Fr2Na2TeSe [Imma] | r2SCAN+D4 | hole eff. mass (directional harmonic avg.): 1.008 m_0